First-principles data

Sr3CaPt4Ga2 (space group C2)
functional: r²SCAN
volume per atom: 23.1 Å3/atom